Computed values

gaseous BS⁺, triplet, cation of: boron monosulfide by r2SCAN-D4//ωB97X-D3(BJ) (remark: the singlet is spin-contaminated, so the true gap is probably about twice this) → electronic energy of the singlet relative to the triplet 0.10 eV
gaseous TaBr2⁻, triplet, anion of: tantalum dibromide by B2GP-PLYP-D3(BJ)//ωB97X-D3(BJ) (remark: the singlet is spin-contaminated, so the true gap is probably about twice this; a ground state's spin is unsure) → electronic energy of the singlet relative to the triplet 0.21 eV
gaseous PtO(OH)⁻, triplet, anion of: hydroxooxoplatinum by ωB97M-V//ωB97X-D3(BJ) (remark: the singlet is spin-contaminated, so the true gap is probably about twice this) → electronic energy of the singlet relative to the triplet 0.32 eV
gaseous NiMe⁻, triplet, anion of: methylnickel by r2SCAN-D4//ωB97X-D3(BJ) (remark: the singlet is spin-contaminated, so the true gap is probably about twice this; a ground state's spin is unsure) → electronic energy of the singlet relative to the triplet 0.12 eV
gaseous NbF2Cl2⁻, triplet, anion of: dichlorodifluoroniobium by B2GP-PLYP-D3(BJ)//ωB97X-D3(BJ) (remark: the singlet is spin-contaminated, so the true gap may differ much; a ground state's spin is unsure) → electronic energy of the singlet relative to the triplet 0.10 eV
gaseous WFCl, name: chlorofluorotungsten by B2GP-PLYP-D3(BJ)//ωB97X-D3(BJ) (remark: the singlet is spin-contaminated, so the true gap is probably about twice this; a ground state's spin is unsure) → electronic energy of the singlet relative to the triplet 0.28 eV
gaseous TiCpH, name: (cyclopentadienyl)hydridotitanium by ωB97M-V//ωB97X-D3(BJ) (remark: the singlet is spin-contaminated, so the true gap is probably about twice this) → electronic energy of the singlet relative to the triplet 0.31 eV
gaseous TiMeF2⁻, triplet, anion of: difluoro(methyl)titanium by PBE0-D3(BJ)//ωB97X-D3(BJ) (remark: the singlet is spin-contaminated, so the true gap may differ much; a ground state's spin is unsure) → electronic energy of the singlet relative to the triplet 0.14 eV